Calculated properties

F2 adsorbed on bare wurtzite ZnO(10-10), coverage 0.75 per nm², reacted: split into 2 × F (on Zn), 1 F-F bond opened by r²SCAN+rVV10 (remark: the gap nearly closes, so it's sensitive to the cell and method) => d_min(F_ads-Zn_surf) 1.98 Å